{"compound": "ScNiSi", "space_group": "Pnma", "method": "the RPA on the bulk modulus (on r2SCAN's orbitals)", "B0 (RPA) [GPa]": 135}
{"compound": "InCa3N", "space_group": "Pm-3m", "method": "the RPA on the bulk modulus (on r2SCAN's orbitals)", "B0 (RPA) [GPa]": 53}